Relaxed structures from a DFT study of N on O's site near the interface of amorphous Al2O3 on amorphous InGaZnO4

They can include metastable forms and reference structures, such as a clean host or a free molecule. Learned potentials proposed many of the starting structures, and made any amorphous part.

A periodic cell (Al52Ga20In20NO157Zn20, charge +5), relaxed in HSE06:
270
Lattice="11 0 0 0 11 0 0 0 25.6374" pbc="T T T"
O 0.296 10.183 0.126
Ga 8.352 3.652 0.169
O 7.481 9.498 0.259
In 2.575 3.825 0.492
Zn 3.589 0.468 0.636
Zn 6.829 0.275 0.741
O 5.665 7.126 0.676
In 9.391 9.32 0.944
Ga 5.675 5.207 0.989
In 3.54 7.52 1.017
O 8.983 5.236 1.114
In 10.823 6.321 1.079
O 1.341 7.866 1.105
O 5.826 3.166 1.158
Zn 10.994 2.443 1.316
O 3.8 5.259 1.427
O 9.14 2.587 1.512
O 3.293 9.806 1.607
Zn 1.375 9.845 1.789
O 3.45 2.032 1.904
O 1.314 3.576 2.243
O 5.78 0.339 2.446
O 0.788 0.886 2.416
O 9.456 7.677 2.356
O 8.834 10.646 2.526
Ga 5.335 2.134 2.567
Zn 8.168 6.045 2.635
O 6.212 5.476 2.822
O 4.107 7.551 3.044
Ga 2.201 1.836 3.268
O 0.67 6.377 3.27
Ga 10.365 0.148 3.353
Zn 8.966 2.841 3.369
Zn 4.271 4.764 3.35
In 4.234 9.795 3.426
O 0.322 9.522 3.575
O 7.293 2.095 3.794
Ga 0.963 4.569 3.752
Ga 10.531 7.797 3.842
Zn 2.468 7.088 3.98
O 4.843 3.024 4.118
In 5.966 7.199 4.134
In 7.284 10.915 4.079
O 6.045 9.255 4.202
O 3.006 0.419 4.347
O 10.067 4.212 4.376
O 2.677 5.208 4.5
O 7.963 6.581 4.582
O 9.965 1.254 4.722
O 1.559 2.87 4.725
O 2.796 8.744 4.934
Zn 1.56 10.188 5.029
Ga 6.327 2.654 5.282
O 10.5 7.569 5.636
Zn 10.845 2.86 5.665
O 6.033 0.871 5.791
In 8.657 5.061 5.766
O 8.361 10.046 5.819
Zn 4.012 0.798 6.036
O 5.107 7.012 6.005
In 2.668 3.947 6.238
O 4.923 4.281 6.22
O 7.515 3.49 6.431
In 9.793 0.353 6.705
In 3.662 8.275 6.735
O 0.654 10.472 6.662
In 8.875 8.201 6.799
O 0.788 4.445 7.018
Zn 0.308 6.317 7.012
O 3.403 2.265 7.168
O 4.4 10.239 7.19
O 9.976 2.382 7.276
N 4.99 4.888 7.289
O 9.153 6.126 7.466
O 1.748 7.588 7.543
In 6.605 10.605 7.511
Zn 5.905 6.928 7.731
O 3.882 5.115 7.808
O 7.139 8.478 7.898
Ga 0.898 9.229 7.965
O 8.467 0.304 8.304
In 8.069 2.466 8.389
O 6.119 1.762 8.549
O 10.204 8.743 8.5
Ga 4.364 2.247 8.724
In 0.151 3.229 8.849
O 4.367 8.124 8.767
Ga 4.079 10.002 9.099
Zn 8.336 5.591 9.251
O 2.107 9.619 9.299
O 0.173 1.131 9.409
O 6.31 6.068 9.432
O 9.178 3.882 9.502
Zn 2.386 7.484 9.524
O 3.711 0.768 9.572
O 5.947 10.195 9.674
O 1.628 3.962 10.011
In 6.67 8.267 10.048
Zn 1.847 0.451 10.077
O 4.407 3.51 10.13
Ga 10.142 7.94 10.21
In 9.625 0.268 10.436
O 0.609 6.9 10.384
O 8.477 7.154 10.437
Zn 6.217 1.005 10.512
Ga 4.898 5.301 10.454
O 8.066 1.635 10.556
O 3.447 6.46 10.706
Ga 2.84 3.089 11.169
O 9.886 9.414 11.304
O 2.167 1.488 11.675
In 1.156 5.344 11.691
In 9.067 2.938 11.819
O 3.427 9.348 11.866
Ga 4.275 7.52 12.043
O 5.525 5.926 12.113
O 5.939 8.503 12.06
O 5.329 1.211 12.189
Zn 7.613 6.371 12.245
O 10.864 3.738 12.282
O 10.141 1.024 12.422
O 2.875 4.329 12.475
O 8.094 4.598 12.489
Zn 4.88 10.399 12.576
Ga 0.914 1.259 12.972
Ga 9.847 9.036 13.141
O 8.325 7.903 13.288
Ga 2.272 9.093 13.32
O 0.535 8.272 13.431
Zn 4.359 4.898 13.513
O 3.248 7.339 13.518
Ga 5.991 2.008 13.669
O 7.864 2.186 13.721
O 0.559 5.621 13.694
O 1.509 10.754 13.847
Ga 6.717 8.537 13.901
O 5.884 3.799 14.034
Al 10.982 4.018 14.115
Al 7.712 4.098 14.139
O 6.211 10.269 14.129
O 0.739 2.417 14.35
O 9.524 10.069 14.608
Al 0.608 7.006 14.695
In 9.313 1.157 14.894
O 9.371 3.82 14.912
O 7.437 5.656 15.05
O 3.094 9.262 15.08
Al 3.622 7.539 15.34
O 5.719 7.666 15.267
O 5.323 1.506 15.356
O 4.126 5.729 15.364
O 10.167 7.3 15.639
Al 1.918 10.472 15.609
Al 6.164 0.005 15.741
O 3.028 3.431 15.76
O 1.957 6.804 15.759
Al 5.815 5.774 15.885
O 0.631 4.278 16.046
Al 1.354 2.543 16.076
Al 2.42 5.074 16.076
Al 8.604 6.556 16.102
Al 9.809 9.043 16.082
O 7.816 0.383 16.255
O 2.199 1.03 16.276
O 8.148 8.337 16.331
Al 4.584 2.837 16.359
O 0.456 9.706 16.357
O 10.494 1.921 16.56
Al 9.79 3.635 16.738
O 5.742 4.168 16.791
O 5.511 9.806 16.834
Al 6.497 8.285 16.967
O 8.923 5.205 17.227
O 8.065 2.872 17.286
O 3.937 7.705 17.283
O 6.684 6.453 17.392
Al 7.276 4.387 17.659
O 2.696 10.212 17.681
Al 7.896 1.219 17.81
O 2.474 5.242 17.839
Al 4.146 9.352 17.837
O 4.265 1.98 17.854
Al 2.62 1.093 18.1
O 1.516 2.611 18.061
Al 0.963 9.623 18.064
Al 2.699 6.909 18.308
O 10.164 9.121 18.531
O 6.467 0.593 18.642
O 10.313 3.563 18.573
O 1.361 8.001 18.593
Al 10.876 1.825 18.651
Al 1.15 4.336 18.671
O 6.748 8.549 18.734
O 9.306 0.868 18.798
O 0.844 0.233 18.855
O 0.121 5.771 19.014
Al 7.223 6.847 19.177
Al 9.454 5.087 19.33
Al 10.699 7.479 19.32
Al 5.074 1.572 19.386
O 7.473 4.791 19.374
O 8.951 6.873 19.407
O 4.538 9.4 19.615
Al 9.473 10.33 19.628
O 3.361 0.923 19.832
Al 6.378 10.031 19.763
O 3.47 6.775 19.897
O 1.94 4.261 20.321
O 5.891 2.896 20.374
O 5.952 6.455 20.361
O 0.48 1.933 20.528
O 7.993 10.183 20.503
Al 0.967 0.237 20.721
Al 4.818 7.812 20.69
Al 6.114 4.702 20.764
O 5.58 0.423 20.866
Al 3.79 10.532 20.902
Al 2.969 5.524 21.023
O 0.115 7.531 21.048
O 2.089 9.872 20.964
O 9.725 4.741 21.102
O 10.462 10.397 21.056
Al 1.371 3.059 21.47
O 6.134 8.84 21.453
Al 6.453 1.787 21.683
O 4.381 4.641 21.659
Al 1.695 8.183 21.777
Al 0.111 5.808 21.882
O 3.614 8.218 21.996
O 1.877 6.326 22.134
Al 7.574 9.547 22.079
O 8.141 2.229 22.181
Al 8.733 3.965 22.346
O 7.155 4.822 22.288
O 2.772 2.419 22.409
O 0.623 4.057 22.663
O 3.948 10.891 22.724
O 0.953 0.472 22.808
Al 10.495 10.052 22.762
Al 4.135 3.42 22.907
O 9.022 8.927 22.876
O 7.049 0.008 23.093
O 5.585 2.414 23.114
Al 2.61 0.861 23.236
O 0.763 8.862 23.272
O 10.165 6.017 23.366
Al 4.142 7.859 23.609
Al 8.313 1.246 23.679
Al 6.593 5.721 23.709
O 5.04 6.405 23.696
Al 5.377 10.744 23.745
Al 9.31 7.43 23.8
O 9.776 0.319 23.945
O 9.235 3.7 24.099
O 7.616 7.099 24.249
Al 10.982 4.111 24.261
O 5.347 9.06 24.267
Al 0.468 0.731 24.636
O 4.027 3.46 24.695
O 2.817 8.036 24.75
O 2.283 0.714 24.922
Al 5.716 2.623 25.006
Al 1.051 8.517 25.002
O 7.495 1.909 25.123
O 0.404 2.468 25.077
O 6.678 4.545 25.082
O 5.215 0.773 25.202
Al 6.545 8.166 25.217
O 10.235 7.862 25.263
O 0.9 5.006 25.501

A periodic cell (Al52Ga20In20NO157Zn20, charge +5), relaxed in HSE06:
270
Lattice="11 0 0 0 11 0 0 0 25.6374" pbc="T T T"
O 0.315 10.182 0.108
Ga 8.345 3.624 0.151
O 7.479 9.476 0.265
In 2.513 3.829 0.426
Zn 3.595 0.472 0.671
O 5.666 7.104 0.674
Zn 6.81 0.246 0.753
In 9.403 9.321 0.924
Ga 5.635 5.174 0.951
O 8.974 5.234 1.036
In 3.532 7.502 1.003
In 10.816 6.338 1.073
O 1.342 7.87 1.097
O 5.797 3.126 1.187
Zn 10.967 2.361 1.32
O 3.762 5.244 1.374
O 9.123 2.58 1.508
O 3.291 9.79 1.615
Zn 1.368 9.81 1.8
O 3.508 1.981 2.012
O 1.295 3.531 2.166
O 9.493 7.664 2.329
O 0.771 0.783 2.444
O 5.781 0.28 2.477
Zn 8.133 6.004 2.531
O 8.862 10.623 2.513
Ga 5.395 2.116 2.66
O 6.157 5.418 2.786
O 4.102 7.532 3.028
Ga 2.2 1.708 3.266
Zn 4.282 4.726 3.284
O 0.689 6.367 3.284
Ga 10.368 0.029 3.441
Zn 8.955 2.743 3.374
In 4.261 9.746 3.422
O 7.223 2.048 3.737
Ga 0.957 4.534 3.66
O 0.334 9.416 3.687
Ga 10.468 7.712 3.894
Zn 2.494 7.066 4.012
In 5.951 7.138 4.113
In 7.314 10.812 4.072
O 4.85 3.065 4.288
O 10.084 4.191 4.314
O 6.04 9.191 4.268
O 3.014 0.318 4.363
O 2.69 5.143 4.412
O 7.968 6.558 4.401
O 1.53 2.794 4.641
O 9.924 1.297 4.664
O 2.922 8.628 5.072
Zn 1.644 10.032 5.1
Ga 6.384 2.586 5.309
O 8.712 9.895 5.527
Zn 10.844 2.887 5.634
In 8.731 5.137 5.66
O 10.375 7.208 5.681
O 6.099 0.79 5.793
Zn 4.045 0.703 6.01
In 2.728 3.801 6.041
O 5.178 6.827 6.027
O 7.603 3.479 6.328
In 9.804 0.355 6.623
O 0.673 10.482 6.66
Zn 0.745 6.333 6.833
In 8.844 8.239 6.832
O 0.875 4.452 6.921
In 3.893 8.193 6.894
O 3.509 2.23 7.061
O 10.063 2.383 7.263
O 4.355 10.235 7.27
O 5.249 4.392 7.416
N 4.11 4.862 7.372
O 8.366 6.189 7.386
Zn 6.385 6.545 7.463
O 1.841 7.701 7.568
In 6.497 10.681 7.638
O 7.014 8.588 7.797
Ga 0.889 9.274 7.991
O 8.413 0.352 8.116
O 3.728 5.625 8.244
In 8.112 2.48 8.312
O 10.19 8.705 8.463
O 6.149 1.792 8.575
Ga 4.401 2.315 8.669
In 0.161 3.259 8.843
O 4.322 8.255 9.022
Ga 4.001 10.105 9.209
Zn 8.229 5.576 9.343
O 9.173 3.93 9.426
O 6.232 6.1 9.383
O 2.01 9.692 9.378
O 3.627 0.888 9.529
O 0.097 1.176 9.465
Zn 2.317 7.616 9.639
O 5.9 10.297 9.748
In 6.441 8.251 9.898
O 1.64 3.95 10
Zn 1.782 0.527 10.086
O 4.38 3.546 10.086
Ga 10.062 7.944 10.198
Ga 4.77 5.373 10.344
O 0.537 6.917 10.377
O 8.373 7.221 10.382
Zn 6.264 1.092 10.544
O 8.135 1.655 10.533
In 9.678 0.299 10.624
O 3.281 6.466 10.8
Ga 2.863 3.065 11.155
O 9.899 9.407 11.335
O 2.161 1.485 11.699
In 1.234 5.388 11.673
In 9.058 3.017 11.809
O 3.413 9.387 11.874
O 5.459 5.949 12.025
O 5.915 8.507 12.046
Ga 4.247 7.542 12.053
O 5.329 1.256 12.19
O 10.844 3.828 12.246
Zn 7.506 6.43 12.16
O 8.053 4.664 12.447
O 2.892 4.286 12.472
Zn 4.915 10.415 12.539
O 10.15 1.089 12.562
Ga 0.964 1.288 13.043
Ga 9.838 8.972 13.163
O 8.302 7.881 13.284
Ga 2.281 9.131 13.348
O 0.553 8.28 13.443
Zn 4.358 4.92 13.484
O 3.245 7.377 13.544
Ga 5.981 2.059 13.675
O 7.858 2.24 13.7
O 0.679 5.63 13.707
Ga 6.699 8.545 13.879
O 1.502 10.77 13.901
O 5.886 3.849 14.027
Al 0.001 4.064 14.075
Al 7.717 4.153 14.113
O 6.215 10.284 14.113
O 0.854 2.535 14.325
O 9.509 10.046 14.599
Al 0.645 7.017 14.705
In 9.293 1.142 14.845
O 9.392 3.9 14.866
O 7.428 5.675 15.057
O 3.104 9.285 15.107
O 5.719 7.684 15.268
O 5.322 1.529 15.352
O 4.123 5.745 15.356
Al 3.634 7.56 15.357
O 10.173 7.301 15.607
Al 6.156 0.016 15.726
Al 1.923 10.476 15.662
O 3.031 3.451 15.792
O 1.968 6.836 15.805
Al 5.808 5.778 15.887
Al 1.354 2.571 16.077
O 0.629 4.306 16.107
Al 2.425 5.093 16.088
Al 8.616 6.558 16.088
Al 9.809 9.041 16.07
O 7.81 0.39 16.235
O 2.191 1.052 16.289
Al 4.58 2.846 16.374
O 8.162 8.33 16.354
O 0.444 9.708 16.381
O 10.485 1.938 16.469
Al 9.802 3.65 16.705
O 5.737 4.173 16.796
O 5.515 9.822 16.832
Al 6.5 8.291 16.965
O 8.923 5.214 17.223
O 8.069 2.878 17.253
O 3.951 7.719 17.293
O 6.668 6.458 17.398
Al 7.281 4.389 17.645
O 2.685 10.216 17.676
Al 7.904 1.228 17.789
Al 4.148 9.369 17.834
O 4.262 1.976 17.861
O 2.49 5.251 17.853
Al 2.611 1.103 18.109
O 1.499 2.61 18.076
Al 0.949 9.623 18.088
Al 2.703 6.922 18.304
O 6.48 0.605 18.643
O 10.299 3.557 18.563
Al 1.142 4.349 18.648
O 1.361 8.003 18.611
O 10.167 9.122 18.57
Al 10.88 1.839 18.699
O 6.749 8.557 18.734
O 9.314 0.874 18.784
O 0.843 0.237 18.875
O 0.111 5.772 19.009
Al 7.219 6.851 19.169
Al 9.446 5.082 19.321
Al 10.69 7.477 19.331
Al 5.075 1.569 19.387
O 7.47 4.779 19.366
O 8.943 6.868 19.415
O 4.537 9.408 19.612
Al 9.474 10.345 19.64
O 3.356 0.923 19.84
Al 6.382 10.037 19.759
O 3.474 6.781 19.895
O 1.93 4.266 20.313
O 5.883 2.892 20.379
O 5.954 6.453 20.358
O 0.473 1.934 20.548
O 7.993 10.194 20.509
Al 0.972 0.237 20.742
Al 4.821 7.813 20.682
Al 6.112 4.699 20.75
O 5.575 0.419 20.866
Al 3.788 10.529 20.906
Al 2.97 5.523 21.01
O 2.088 9.865 20.966
O 9.723 4.73 21.097
O 0.106 7.52 21.059
O 10.458 10.411 21.074
O 6.135 8.837 21.449
Al 1.378 3.066 21.469
Al 6.442 1.782 21.684
O 4.38 4.64 21.652
Al 1.697 8.176 21.773
Al 0.115 5.796 21.874
O 3.619 8.216 21.993
O 1.881 6.323 22.128
Al 7.574 9.542 22.078
O 8.132 2.209 22.171
Al 8.72 3.942 22.324
O 7.148 4.807 22.28
O 2.778 2.421 22.404
O 0.629 4.059 22.662
O 3.948 10.887 22.733
O 0.973 0.471 22.823
Al 10.491 10.044 22.773
Al 4.14 3.421 22.905
O 9.019 8.914 22.877
O 5.58 2.402 23.122
O 7.048 10.993 23.102
Al 2.627 0.875 23.255
O 0.766 8.858 23.264
O 10.17 5.991 23.372
Al 4.144 7.843 23.602
Al 8.308 1.237 23.678
Al 6.587 5.696 23.705
O 5.033 6.383 23.704
Al 9.309 7.411 23.792
Al 5.377 10.724 23.751
O 9.78 0.321 23.947
O 9.217 3.676 24.077
Al 10.946 4.157 24.242
O 7.616 7.071 24.245
O 5.351 9.039 24.264
Al 0.477 0.747 24.631
O 4.014 3.442 24.696
O 2.818 8.028 24.74
O 2.296 0.76 24.946
Al 5.703 2.598 25.023
Al 1.056 8.519 24.991
O 7.486 1.891 25.126
O 0.401 2.491 25.081
O 6.65 4.504 25.073
O 5.211 0.748 25.212
O 10.237 7.865 25.244
Al 6.547 8.143 25.215
O 0.88 5.049 25.47

A periodic cell (Al52Ga20In20NO157Zn20, charge +4, net moment 1 μB), relaxed in HSE06:
270
Lattice="11 0 0 0 11 0 0 0 25.6374" pbc="T T T"
O 0.265 10.119 0.144
Ga 8.348 3.642 0.229
O 7.486 9.506 0.263
Zn 3.6 0.436 0.63
In 2.615 3.782 0.562
Zn 6.848 0.291 0.727
O 5.631 7.149 0.685
Ga 5.67 5.224 0.998
In 3.509 7.51 1.04
In 9.38 9.261 0.963
O 8.973 5.226 1.148
In 10.829 6.263 1.091
O 1.312 7.829 1.097
O 5.824 3.176 1.15
Zn 10.992 2.403 1.411
O 3.799 5.265 1.446
O 9.137 2.581 1.581
O 3.287 9.784 1.622
O 3.426 2.01 1.849
Zn 1.374 9.826 1.805
O 1.313 3.579 2.272
O 5.793 0.33 2.418
O 9.473 7.646 2.367
O 0.814 0.86 2.462
O 8.845 10.62 2.545
Ga 5.382 2.131 2.566
Zn 8.179 6.005 2.685
O 6.208 5.476 2.824
O 4.095 7.557 3.057
Ga 2.259 1.833 3.301
O 0.693 6.361 3.289
Ga 10.375 0.12 3.378
Zn 4.273 4.743 3.383
Zn 8.953 2.783 3.463
In 4.23 9.772 3.453
O 0.341 9.494 3.593
O 7.197 2.152 3.806
Ga 0.999 4.555 3.804
Ga 10.556 7.768 3.854
O 4.716 2.959 4.053
Zn 2.498 7.089 4.063
In 5.965 7.192 4.132
In 7.261 10.945 4.089
O 6.064 9.247 4.182
O 3.018 0.385 4.354
O 10.11 4.188 4.407
O 2.696 5.22 4.533
O 7.96 6.54 4.61
O 9.942 1.271 4.708
O 1.63 2.874 4.754
O 2.84 8.726 5.022
Zn 1.587 10.152 5.057
Ga 6.219 2.705 5.344
Zn 10.944 2.849 5.703
O 10.498 7.555 5.651
O 6.002 0.871 5.79
In 8.699 5.016 5.783
O 8.354 10.049 5.809
O 5.078 6.963 5.97
Zn 3.982 0.79 6.069
O 5.055 4.114 6.131
In 2.806 4.014 6.304
O 7.638 3.384 6.397
In 9.772 0.361 6.694
O 0.63 10.473 6.652
In 3.732 8.22 6.839
In 8.847 8.186 6.79
O 0.853 4.465 7.029
Zn 0.344 6.319 7.017
O 3.332 2.225 7.202
O 4.387 10.22 7.214
O 10.052 2.367 7.293
N 5.256 4.626 7.35
O 9.13 6.115 7.476
In 6.59 10.594 7.498
Zn 6.036 6.586 7.556
O 1.761 7.605 7.575
O 4.069 4.986 7.843
O 7.042 8.387 7.787
Ga 0.876 9.235 7.959
O 8.446 0.317 8.286
In 8.073 2.469 8.365
O 10.173 8.75 8.486
O 6.112 1.781 8.552
Ga 4.363 2.305 8.711
In 0.178 3.238 8.857
O 4.346 8.18 8.924
Ga 4.064 10.056 9.125
Zn 8.341 5.59 9.268
O 2.061 9.658 9.3
O 6.281 6.048 9.416
O 0.141 1.16 9.491
O 9.181 3.879 9.504
O 3.709 0.809 9.59
Zn 2.341 7.556 9.58
O 5.968 10.223 9.642
In 6.502 8.214 9.91
O 1.646 3.958 10.03
Zn 1.834 0.476 10.075
O 4.412 3.478 10.189
Ga 10.083 7.958 10.201
Ga 4.819 5.296 10.367
O 0.557 6.923 10.392
O 8.408 7.191 10.395
In 9.606 0.277 10.499
Zn 6.202 1.034 10.485
O 8.065 1.645 10.571
O 3.346 6.424 10.726
Ga 2.845 3.073 11.199
O 9.887 9.42 11.329
O 2.164 1.474 11.693
In 1.192 5.37 11.675
In 9.058 2.998 11.78
O 3.413 9.346 11.852
O 5.475 5.923 12.045
Ga 4.252 7.505 12.021
O 5.918 8.489 12.029
O 5.335 1.209 12.182
Zn 7.549 6.404 12.16
O 10.855 3.773 12.259
O 10.116 1.049 12.517
O 2.853 4.302 12.516
O 8.08 4.646 12.471
Zn 4.896 10.388 12.535
Ga 0.917 1.272 12.988
Ga 9.837 9.005 13.16
O 8.314 7.881 13.285
Ga 2.275 9.104 13.317
O 0.543 8.28 13.441
Zn 4.36 4.908 13.485
O 3.246 7.351 13.518
Ga 5.989 2.032 13.649
O 7.857 2.227 13.714
O 0.593 5.637 13.69
Ga 6.701 8.53 13.863
O 1.513 10.764 13.852
O 5.881 3.823 14.024
Al 10.995 4.04 14.082
Al 7.717 4.125 14.119
O 6.216 10.264 14.106
O 0.802 2.474 14.327
O 9.525 10.043 14.626
Al 0.626 7.014 14.701
In 9.315 1.141 14.825
O 9.388 3.868 14.885
O 7.437 5.663 15.056
O 3.109 9.276 15.078
O 5.325 1.514 15.336
Al 3.632 7.551 15.335
O 5.718 7.674 15.257
O 4.127 5.741 15.356
O 10.185 7.306 15.646
Al 1.935 10.489 15.599
Al 6.169 0.009 15.711
O 3.039 3.443 15.768
O 1.969 6.821 15.775
Al 5.814 5.782 15.876
Al 1.363 2.56 16.061
O 0.645 4.295 16.065
Al 2.435 5.086 16.079
Al 8.618 6.563 16.083
Al 9.825 9.046 16.12
O 7.817 0.399 16.221
O 2.212 1.046 16.27
Al 4.597 2.845 16.345
O 8.159 8.33 16.343
O 0.485 9.716 16.346
O 10.496 1.927 16.502
Al 9.8 3.64 16.703
O 5.744 4.176 16.78
O 5.522 9.818 16.82
Al 6.502 8.289 16.956
O 8.924 5.215 17.222
O 8.069 2.889 17.268
O 3.945 7.719 17.29
O 6.664 6.462 17.391
Al 7.274 4.402 17.645
O 2.719 10.239 17.687
Al 7.906 1.233 17.773
O 4.288 1.999 17.849
O 2.5 5.248 17.847
Al 4.163 9.367 17.832
Al 0.988 9.646 18.047
Al 2.646 1.119 18.091
O 1.524 2.615 18.061
Al 2.702 6.922 18.306
O 10.324 3.565 18.532
O 10.155 9.134 18.467
O 6.482 0.613 18.622
Al 10.885 1.835 18.648
Al 1.144 4.35 18.643
O 1.371 8.027 18.582
O 6.741 8.564 18.728
O 9.315 0.875 18.768
O 0.844 0.237 18.855
O 0.118 5.798 18.922
Al 7.218 6.856 19.167
Al 9.458 5.1 19.263
Al 10.698 7.492 19.272
Al 5.104 1.604 19.386
O 7.466 4.825 19.357
O 8.951 6.893 19.383
O 4.543 9.424 19.616
Al 9.476 10.334 19.594
Al 6.383 10.059 19.745
O 3.379 0.96 19.826
O 3.445 6.794 19.916
O 1.879 4.295 20.34
O 5.913 2.933 20.376
O 5.946 6.481 20.364
O 0.473 1.933 20.522
O 8.001 10.189 20.48
Al 0.962 0.239 20.718
Al 4.81 7.833 20.702
Al 6.136 4.73 20.776
O 5.614 0.468 20.854
Al 3.804 10.574 20.884
O 9.784 4.707 20.996
Al 2.941 5.539 21.042
O 0.128 7.546 20.999
O 2.105 9.892 20.963
O 10.462 10.38 21.029
Al 1.315 3.079 21.483
O 6.116 8.88 21.465
Al 6.504 1.843 21.694
O 4.36 4.651 21.662
Al 0.057 5.828 21.826
Al 1.689 8.191 21.767
O 3.592 8.204 22.009
Al 7.561 9.597 22.068
O 8.171 2.342 22.224
O 1.817 6.316 22.157
O 7.175 4.887 22.299
O 2.725 2.44 22.433
Al 8.844 4.178 22.426
O 0.531 4.029 22.708
Al 10.475 10.055 22.742
O 3.961 10.924 22.692
O 0.936 0.463 22.793
Al 4.116 3.426 22.91
O 8.994 8.955 22.868
O 7.063 0.069 23.075
O 5.582 2.443 23.109
O 9.825 5.983 23.111
Al 2.595 0.848 23.22
O 0.738 8.854 23.261
Al 4.127 7.876 23.626
Al 8.351 1.323 23.681
Al 6.569 5.746 23.724
O 5.008 6.413 23.705
Al 5.386 10.779 23.723
Al 9.228 7.439 23.767
O 9.777 0.321 23.944
O 9.284 3.671 24.195
O 7.56 7.139 24.275
O 5.327 9.095 24.266
Al 0.047 3.879 24.352
Al 0.478 0.63 24.661
O 4.015 3.455 24.698
O 2.795 8.03 24.758
O 2.29 0.574 24.894
Al 5.714 2.639 25.002
Al 1.025 8.476 24.995
O 7.5 1.923 25.142
O 6.677 4.566 25.089
O 5.218 0.788 25.188
O 0.447 2.335 25.168
O 10.228 7.776 25.212
Al 6.507 8.2 25.239
O 0.892 4.927 25.499
